formula	space group	system	method	quadrupolar coupling constant C$_{Q}$ for nitrogen-14 [MHz]	spin-up minus spin-down electron count in the atom's Voronoi cell [electrons]
GaN	-	Fe–H defect pair (Fe$_{\mathrm{Ga}}$–H$_{\mathrm{i}}$), charge +1, spin 5/2, about C3v symmetry, nucleus: N with 1 Fe at 1.91 Å and 3 Ga at 1.95 to 1.99 Å, 1.91 Å from the atom with the most spin, mean of 3 alike	r2SCAN on HSE06 geometries	-0.87	0.221
beta-Si$_{3}$N$_{4}$	P6$_{3}$/m	C–O defect pair (C$_{\mathrm{N}}$–O$_{\mathrm{i}}$), charge 0, spin 1/2, on the N site with 3 Si at a mean 1.74 Å, about Cs symmetry, nucleus: N with 3 Si at 1.72 to 1.75 Å, 2.61 Å from the atom with the most spin, mean of 2 alike	r2SCAN on HSE06 geometries	-2.48	0.007
AlN	-	Cl atom occupying a N lattice site (ClN), charge +1, spin 1/2, about Cs symmetry, nucleus: N with 4 Al at 1.85 to 1.93 Å, 1.85 Å from the atom with the most spin, mean of 2 alike	r2SCAN on HSE06 geometries	-0.24	0.057